{"compound": "K3Ga3S3Te2Se", "space_group": "P31m", "method": "rVV10", "formation energy [eV/atom]": -0.24}
{"compound": "Ga2AlN2P", "space_group": "P3m1", "method": "DFT-HSE06", "formation energy [eV/atom]": -0.48}
{"compound": "InAl2", "space_group": "R-3m", "method": "MACE-MPA-0 (machine-learned potential)", "formation energy [eV/atom]": 0.28}
{"compound": "calcium yttrium indium sulfide CaY2InS", "space_group": "P4/mmm", "method": "DFT-HSE06", "formation energy [eV/atom]": -1.02}
{"compound": "BeZnSi2P4", "space_group": "I-4", "method": "DFT-PBEsol", "formation energy [eV/atom]": -0.34}
{"compound": "indium gallium aluminum arsenide InGa4Al3As8", "space_group": "R3m", "method": "DFT-r2SCAN", "formation energy [eV/atom]": -0.50}
{"compound": "Sc4Al3N7", "space_group": "R3m", "method": "r2SCAN+rVV10", "formation energy [eV/atom]": -1.86}
{"compound": "Hg4ZnSeTe4", "space_group": "R3m", "method": "DFT-r2SCAN", "formation energy [eV/atom]": -0.26}
{"compound": "Ta-Nb-Pt compound Ta3NbPt", "space_group": "Cm", "method": "PET-OMat-S (machine-learned potential)", "formation energy [eV/atom]": -0.21}
{"compound": "CsK2Cl3", "space_group": "P-3m1", "method": "DFT-r2SCAN", "formation energy [eV/atom]": -2.23}
{"compound": "Fr3HBrCl", "space_group": "C2/m", "method": "DFT-HSE06", "formation energy [eV/atom]": -1.32}
{"compound": "CdSn4SeTe4", "space_group": "I4mm", "method": "r2SCAN+rVV10", "formation energy [eV/atom]": -0.32}